Q: What does r2SCAN shifted to the HSE06 gap give for F1 Nb2 O7 Sb1 (space group No. 65)?
A: The onset of direct absorption at 1 per μm is 3.90 eV, the calculated onset above band gap is 0.73 eV, the onset of direct absorption at 10 per μm is 4.10 eV, the direct absorption at 589 nm is 0.00 per μm and the efficiency of an ideal solar cell 0.5 μm thick by direct absorption is 0.1 %.

Q: What does r2SCAN meta-GGA give for Ag4 Ga2 Mg3 (space group No. 12)?
A: The elastic constant (C46) is 3.5 GPa.